## W_Cu at the (101)[010] symmetric tilt grain boundary in θ-CuAl$_2$, one solute atom per 0.92 nm²
r2SCAN results
remark: not checked against measurements; a lower structure of the clean boundary exists
segregation energy from a substitutional site in bulk CuAl2 (negative if bound) (most stable site): -0.13 eV